AuCa2Sr in P4mm was studied in r²SCAN, where its DOS near EF (about ±0.2 eV) equals 0.848 states/eV per atom, its average vF equals 3.892 10⁵ m/s, its polarization-averaged intraband plasma energy equals 3.761 eV, its Drude plasma frequency for light polarized in the basal plane equals 3.661 eV, its intraband plasma frequency ωp (E ∥ c) equals 3.954 eV and its (ρλ)_avg over directions equals 19.06 10⁻¹⁶ Ω m².

Within vdW-DF-cx, CuIrSc2 in Fm-3m is found to have a DOS near EF (about ±0.2 eV) of 0.593 states/eV per atom and an average vF of 4.853 10⁵ m/s.

InAlCd4Sr2Si2 in C2 (at 0.5 GPa) was studied in GGA-PBEsol, where its DOS near EF (about ±0.2 eV) equals 0.227 states/eV per atom.

Ta4W in R-3m was studied in LDA, where its DOS near EF (about ±0.2 eV) equals 1.005 states/eV per atom.

Within LDA+SOC, SnZnHf4C2 in P-6m2 is found to have a DOS near EF (about ±0.2 eV) of 0.475 states/eV per atom.

Within WC, InFe2Re in Fm-3m is found to have a DOS near EF (about ±0.2 eV) of 1.128 states/eV per atom, an average vF of 2.060 10⁵ m/s, a degree of spin polarisation around EF of 33.82 % and a max. atomic spin moment ms of 1.092 μ_B.

Within WC, InCu3C in Pm-3m (on the lattice of Ni3InC) is found to have a DOS near EF (about ±0.2 eV) of 0.276 states/eV per atom.

Pt3Cu5 in R-3m was studied in GGA-PBEsol (remark: doubtful), where its DOS near EF (about ±0.2 eV) equals 0.471 states/eV per atom.

Within r²SCAN, RuW3 in Immm is found to have a DOS near EF (about ±0.2 eV) of 0.764 states/eV per atom, an average vF of 4.398 10⁵ m/s, a polarization-averaged intraband plasma energy of 5.979 eV and a (ρλ)_avg over directions of 7.787 10⁻¹⁶ Ω m².

Bi2Mn2Eu in P-3m1 was studied in GGA-PBEsol (remark: not the ground state), where its DOS near EF (about ±0.2 eV) equals 1.532 states/eV per atom, its degree of spin polarisation around EF equals -24.76 %, its G_Hill equals 9.69 GPa, its E_Hill equals 26.75 GPa, its elastic stiffness constant C11 equals 49.88 GPa and its elastic stiffness constant C12 equals 28.27 GPa.

Sc3InO in Pm-3m was studied in r2SCAN+rVV10, where its DOS near EF (about ±0.2 eV) equals 0.640 states/eV per atom.

PdIr3Y4 in P4/mmm was studied in HISS, where its DOS near EF (about ±0.2 eV) equals 0.309 states/eV per atom.